Simulation summary

Task: estimate the HSE06 result for In4GeS3 (I4/mmm).
Answer: density of states within about 0.2 eV of the Fermi level 0.229 states/eV per atom

Q: What does GGA-PBEsol give for Ga4 Mn2 Y1 (I4/mmm, no. 139)?
A: The density of states within about 0.2 eV of the Fermi level is 0.573 states/eV per atom, the spin polarisation near the Fermi level is 0.45 %, the shear modulus (Hill average) is 58.26 GPa, the Young's modulus (Hill average) is 147.0 GPa, the elastic constant C11 is 184.0 GPa and the elastic constant C12 is 82.13 GPa.